Simulation summary

Task: estimate the LDA result for a Ti atom occupying a Nb lattice site in SbNbS4 (P3m1) (1 in 4) (remark: doubtful: it includes the strain energy of another functional's geometry).
Answer: ΔE_sub -0.84 eV